Computed values

In₇Se₈V (P6̄m2, #187), near pair
functional: PET-OMat-S+D3(BJ) (machine-learned potential)
interaction energy of the pair (negative for attraction): 0.099 eV

Ge₆SbSc₉ (P6̄, #174), near pair
functional: HSE12
remark: doubtful: it includes the strain energy of another functional's geometry
interaction energy of the pair (negative for attraction): 0.526 eV

As₁₄Be₂Te₁₉ (P1, #1), well-separated dopants
functional: rVV10
remark: doubtful: the cells may differ in a second way, such as a distortion that only some of them made, so their differences needn't come from the stated change
interaction energy of the pair (negative for attraction): -2.416 eV

In₂₅Pd₁₈Tl₂ (Cm, #8), dopant pair: middle
functional: r²SCAN
remark: doubtful: the reference from which the result counts may be unsound
interaction energy of the pair (negative for attraction): 0.093 eV

AuP₇Zn₄ (P1, #1), dopant pair: middle
functional: HSE
remark: doubtful: it includes the strain energy of another functional's geometry
interaction energy of the pair (negative for attraction): -0.373 eV

MoSe₈Ti₅ (P1̄, #2), near pair
functional: HSE
remark: doubtful: it includes the strain energy of another functional's geometry
interaction energy of the pair (negative for attraction): 0.062 eV

Cd2Sn4Zn2O7N (Cm), middle pair
functional: r²SCAN+rVV10
remark: doubtful: the reference from which the result counts may be unsound
interaction energy of the pair (negative for attraction): -0.769 eV

Rh₂₅Zr₂ (I4/mmm, #139), dopant pair: middle
functional: TM
remark: doubtful: it includes the strain energy of another functional's geometry
interaction energy of the pair (negative for attraction): 0.008 eV